Formula, Symmetry, System, Theory, Remark, Formation energy [eV per atom], lab value
Mg₃TiRh₄, "P4/mmm, #123", -, LAK, doubtful: it includes the strain energy of another functional's geometry, -0.69, -
Sc₂CoPb, "P4/mmm, #123", -, r2SCAN, doubtful: it relaxed to a cell whose proportions differ from the given one's by over 8%, -0.39, -
AgSnGe2Te4, P2/m, -, TM, doubtful: it includes the strain energy of another functional's geometry, -0.10, -
SrCaHf₂O₆, "I4̄2m, #121", -, r2SCAN+rVV10, doubtful: it includes the strain energy of another functional's geometry, -3.77, -
Co2Pt3Cu2, R3m, -, PET-OMat-S (machine-learned potential), -, -0.01, -
Mg₃ZnGa₂P₂N₈, "P1, #1", -, PET-OMat-S (machine-learned potential), -, -0.76, -
Fe₄GaAl₅, "P4/mmm, #123", "spin-polarized, FM", r2SCAN, doubtful, -0.11, -
AlAg₂Cu₅, "C2/m, #12", -, PET-OMat-S (machine-learned potential), -, 0.00, -
In₅Ga₃As₈, "C2/m, #12", -, PBEsol, -, -0.05, -
CsOsBr6, R-3m, -, MACE-MPA-0 (machine-learned potential), -, -0.76, -
1T-TaS₂, -, -, r2SCAN+D3(BJ), -, -1.26, TaS2 (phase not stated): formation enthalpy = -84.6 kcal/mol (298 K)
Rb₂ZnGeSe₄, "P4/nbm, #125", -, HSE06, -, -0.91, -
PbCd₂SSe₂, "Imm2, #44", -, HSE06, -, -0.61, -
Cd₅Hg₃S₈, "P3m1, #156", "P3m1-ordered, unlike-pair fraction 25%", PBEsol, -, -0.48, -
Ti2VMo2, R-3m, -, HSE06, doubtful: it includes the strain energy of another functional's geometry, -0.04, -
ZrTaPt8, Cmmm, -, MACE-MPA-0 (machine-learned potential), -, -0.38, -